Simulation summary

| crystal | symmetry | system | observed | method | result |
|---|---|---|---|---|---|
| MoNi2Cu | Pmmn | - | - | r2SCAN | calculated density 9.66 g/cm³; E_compound − E_competing phases 11 meV atom⁻¹; E_coh 4.73 eV atom⁻¹; density of states at the Fermi level 0.59 per eV per atom |
| TaNb2O8 | C2/m, no. 12 | - | - | r2SCAN | calculated density 5.58 g/cm³; E_compound − E_competing phases 46 meV atom⁻¹; E_coh 6.74 eV atom⁻¹ |
| YVS3 | C2/m, no. 12 | - | - | r2SCAN+rVV10 | calculated density 3.71 g/cm³; E_coh 5.43 eV atom⁻¹ |
| Y2ZnSe4 | Pnma, no. 62 | - | - | r2SCAN+rVV10 | calculated density 4.92 g/cm³; E_coh 4.80 eV atom⁻¹ |
| Mg2IrO4 | Imma, no. 74 | - | - | r2SCAN | calculated density 6.56 g/cm³; E_compound − E_competing phases 77 meV atom⁻¹; E_coh 5.16 eV atom⁻¹ |
| Cu2PdGeO5 | P21, no. 4 | - | - | r2SCAN | calculated density 6.72 g/cm³; E_compound − E_competing phases 25 meV atom⁻¹; E_coh 4.40 eV atom⁻¹ |
| CoSe | F-43m | - | CoSe (P63/mmc): cohesive energy = 721 kJ/mol, or 3.74 eV per atom (heats of formation); CoSe (hexagonal, P63/mmc): density = 7.65 g/cm³ (298 K) | r2SCAN+rVV10 | calculated density 5.54 g/cm³; E_coh 4.12 eV atom⁻¹ |
| FeAlRh2O6 | P-6m2, no. 187 | - | - | r2SCAN+U | calculated density 6.24 g/cm³ |
| TeO2 | P21/m, no. 11 | spin polarization neglected | TeO2 (P41212): cohesive energy = 3.495 eV per atom; TeO2 (α (paratellurite), P41212): density = 6 g/cm³ (single crystal) | r2SCAN+rVV10 | calculated density 5.71 g/cm³; E_coh 3.76 eV atom⁻¹ |
| FeCo2Al3 | P4/mmm | - | - | r2SCAN | calculated density 5.99 g/cm³; E_compound − E_competing phases 12 meV atom⁻¹; E_coh 4.58 eV atom⁻¹; density of states at the Fermi level 0.22 per eV per atom |
| Ge3N4 | Pnma | - | Ge3N4 (phase not stated): density = 5.25 g/cm³ (300 K) | r2SCAN | calculated density 6.38 g/cm³; E_compound − E_competing phases 226 meV atom⁻¹; E_coh 4.34 eV atom⁻¹ |
| AuGaHfO3 | P21/c | - | - | r2SCAN+rVV10 | calculated density 10.36 g/cm³; E_compound − E_competing phases 80 meV atom⁻¹; E_coh 6.15 eV atom⁻¹ |
| ZnMoN2 | P63mc, no. 186 | - | - | r2SCAN | calculated density 7.52 g/cm³; E_compound − E_competing phases 15 meV atom⁻¹; E_coh 4.59 eV atom⁻¹ |
| TiAu6 | C2/m, no. 12 | - | - | r2SCAN | calculated density 16.99 g/cm³; E_compound − E_competing phases 12 meV atom⁻¹; E_coh 3.81 eV atom⁻¹; density of states at the Fermi level 0.36 per eV per atom |
| Bi2MnHfS6 | C2/m, no. 12 | - | - | r2SCAN+rVV10 | calculated density 6.12 g/cm³; E_compound − E_competing phases 11 meV atom⁻¹; E_coh 4.35 eV atom⁻¹ |
| In3Ga4V9O24 | P-3m1 | - | - | r2SCAN+U | calculated density 5.43 g/cm³ |